DFT results

## sphalerite ZnSe, Li atom occupying a Zn lattice site neighboring an interstitial H atom, charge 0, atom: Se with 1 Li at 2.39 Å and 3 Zn at 2.41 to 2.43 Å, 2.4 Å from the defect
DFT-r2SCAN results
QTAIM atomic charge of Se in the ground state: -0.93 e
Se Bader charge variation ΔQ with respect to the perfect lattice: -0.13 e